Simulation summary

When a 2D form of TaS2 (biaxial strain ε_∥ = +1%) is calculated with DFT (PBEsol), the workfunction is 5.99 eV.
We ran DFT (PBE) on the (11-20) surface of TaWN2 (space group P-6m2) (5.8 Å film) and found that its workfunction is 4.46 eV.